crystal & space group & method & remark & result & measured \\
\hline
orthorhombic Cu2HgSe2SiTe2 & Fmm2 & r²SCAN+rVV10 & may be too low, without LO-TO splitting & maximum phonon wavenumber 393 cm⁻¹ & - \\
monoclinic Se9V2 & C2/c & r²SCAN+rVV10 & - & maximum phonon wavenumber 345 cm⁻¹; centroid of the phonon DOS 169 cm⁻¹; first-moment Debye temperature 324 K; max. phononic bandgap width 75 cm⁻¹; zero-point energy 31.4 meV atom⁻¹; specific heat cv at 298 K 0.315 J g⁻¹ K⁻¹ & - \\
hexagonal GaTe & P63/mmc & r²SCAN+rVV10 & - & maximum phonon wavenumber 288 cm⁻¹; centroid of the phonon DOS 135 cm⁻¹; first-moment Debye temperature 259 K; max. phononic bandgap width 75 cm⁻¹; zero-point energy 25.1 meV atom⁻¹; specific heat cv at 298 K 0.242 J g⁻¹ K⁻¹ & GaTe (monoclinic, C2/m): Debye temperature 158 K \\
PdGeF6 & P-31c & r²SCAN & - & maximum phonon wavenumber 669 cm⁻¹; centroid of the phonon DOS 311 cm⁻¹; first-moment Debye temperature 597 K; max. phononic bandgap width 61 cm⁻¹; zero-point energy 57.9 meV atom⁻¹; specific heat cv at 298 K 0.551 J g⁻¹ K⁻¹ & - \\
Cu2GaBS4 & I-4 & r²SCAN & - & maximum phonon wavenumber 629 cm⁻¹; maximum longitudinal phonon frequency at the Gamma point 621 cm⁻¹; centroid of the phonon DOS 277 cm⁻¹; first-moment Debye temperature 532 K; max. phononic bandgap width 165 cm⁻¹; zero-point energy 51.6 meV atom⁻¹ & - \\
monoclinic La4N2STe2 & C2/m & r²SCAN+rVV10 & - & maximum phonon wavenumber 575 cm⁻¹; maximum longitudinal phonon frequency at the Gamma point 575 cm⁻¹; centroid of the phonon DOS 187 cm⁻¹; first-moment Debye temperature 359 K; max. phononic bandgap width 41 cm⁻¹; zero-point energy 34.8 meV atom⁻¹ & - \\
Ba2CaB6O12 & R-3c & r²SCAN & - & maximum phonon wavenumber 1541 cm⁻¹; centroid of the phonon DOS 573 cm⁻¹; first-moment Debye temperature 1100 K; max. phononic bandgap width 184 cm⁻¹; zero-point energy 106.6 meV atom⁻¹; specific heat cv at 298 K 0.550 J g⁻¹ K⁻¹ & - \\
L21 Co2GeTi & - & r²SCAN & - & maximum phonon wavenumber 319 cm⁻¹; centroid of the phonon DOS 212 cm⁻¹; first-moment Debye temperature 407 K; max. phononic bandgap width 10 cm⁻¹; zero-point energy 39.4 meV atom⁻¹; specific heat cv at 298 K 0.382 J g⁻¹ K⁻¹ & - \\
cubic Cr4InNiSe8 & F-43m & r²SCAN & may be too low, without LO-TO splitting & maximum phonon wavenumber 291 cm⁻¹ & - \\
zinc-blende GeSi & F-43m & r²SCAN & - & maximum phonon wavenumber 415 cm⁻¹; centroid of the phonon DOS 264 cm⁻¹; first-moment Debye temperature 507 K; max. phononic bandgap width 100 cm⁻¹; zero-point energy 49.1 meV atom⁻¹; specific heat cv at 298 K 0.424 J g⁻¹ K⁻¹ & - \\
Na4SiO4 & P-1 & r²SCAN & - & maximum phonon wavenumber 976 cm⁻¹; maximum longitudinal phonon frequency at the Gamma point 976 cm⁻¹; centroid of the phonon DOS 355 cm⁻¹; first-moment Debye temperature 680 K; max. phononic bandgap width 256 cm⁻¹; zero-point energy 65.9 meV atom⁻¹ & - \\
triclinic GeO6V2 & P-1 & r²SCAN+U & - & maximum phonon wavenumber 846 cm⁻¹; centroid of the phonon DOS 419 cm⁻¹; first-moment Debye temperature 805 K; max. phononic bandgap width 0 cm⁻¹; zero-point energy 78.0 meV atom⁻¹; specific heat cv at 298 K 0.588 J g⁻¹ K⁻¹ & - \\
orthorhombic HoNa2O8PW & Ibca & r²SCAN & - & maximum phonon wavenumber 1156 cm⁻¹ & - \\
cubic Au3Bi4Gd3 & I-43d & r²SCAN+rVV10 & - & maximum phonon wavenumber 149 cm⁻¹; centroid of the phonon DOS 87 cm⁻¹; first-moment Debye temperature 168 K; max. phononic bandgap width 0 cm⁻¹; zero-point energy 16.3 meV atom⁻¹; specific heat cv at 298 K 0.129 J g⁻¹ K⁻¹ & - \\
hexagonal elpasolite AlCs2F6Na & R-3m & r²SCAN & - & maximum phonon wavenumber 636 cm⁻¹; maximum longitudinal phonon frequency at the Gamma point 636 cm⁻¹; centroid of the phonon DOS 250 cm⁻¹; first-moment Debye temperature 480 K; max. phononic bandgap width 105 cm⁻¹; zero-point energy 46.5 meV atom⁻¹ & - \\
triclinic Li4O5W & P-1 & r²SCAN & - & maximum phonon wavenumber 859 cm⁻¹; maximum longitudinal phonon frequency at the Gamma point 858 cm⁻¹; centroid of the phonon DOS 390 cm⁻¹; first-moment Debye temperature 749 K; max. phononic bandgap width 0 cm⁻¹; zero-point energy 72.6 meV atom⁻¹ & - \\
Cu2HgSnTe2Se2 & C2 & r²SCAN+rVV10 & may be too low, without LO-TO splitting & maximum phonon wavenumber 224 cm⁻¹ & - \\
monoclinic BaF5Ti & C2/c & r²SCAN+U & - & maximum phonon wavenumber 672 cm⁻¹; maximum longitudinal phonon frequency at the Gamma point 672 cm⁻¹; centroid of the phonon DOS 238 cm⁻¹; first-moment Debye temperature 456 K; max. phononic bandgap width 8 cm⁻¹; zero-point energy 44.2 meV atom⁻¹ & - \\
half-Heusler BiCoHf & F-43m & r²SCAN & - & maximum phonon wavenumber 264 cm⁻¹; maximum longitudinal phonon frequency at the Gamma point 264 cm⁻¹; centroid of the phonon DOS 152 cm⁻¹; first-moment Debye temperature 291 K; max. phononic bandgap width 30 cm⁻¹; zero-point energy 28.2 meV atom⁻¹ & - \\
cubic AlFeIrTi & F-43m & r²SCAN & - & maximum phonon wavenumber 435 cm⁻¹; maximum longitudinal phonon frequency at the Gamma point 368 cm⁻¹; centroid of the phonon DOS 251 cm⁻¹; first-moment Debye temperature 482 K; max. phononic bandgap width 46 cm⁻¹; zero-point energy 46.7 meV atom⁻¹ & - \\
cubic Bi12NbO20 & I23 & r²SCAN & may be too low, without LO-TO splitting & maximum phonon wavenumber 789 cm⁻¹ & - \\
Dy3BeCrS7 & P63 & r²SCAN & - & maximum phonon wavenumber 556 cm⁻¹; maximum longitudinal phonon frequency at the Gamma point 546 cm⁻¹; centroid of the phonon DOS 230 cm⁻¹; first-moment Debye temperature 442 K; max. phononic bandgap width 152 cm⁻¹; zero-point energy 42.8 meV atom⁻¹ & - \\
B2 FeSi & - & r²SCAN & may be too low, without LO-TO splitting & maximum phonon wavenumber 514 cm⁻¹ & - \\
hexagonal B2V & - & r²SCAN & - & maximum phonon wavenumber 974 cm⁻¹; centroid of the phonon DOS 542 cm⁻¹; first-moment Debye temperature 1040 K; max. phononic bandgap width 112 cm⁻¹; zero-point energy 100.8 meV atom⁻¹; specific heat cv at 298 K 0.612 J g⁻¹ K⁻¹ & Debye temperature 810 K (calorimetric, low temperature, acoustic modes only convention, low-temperature heat capacity) \\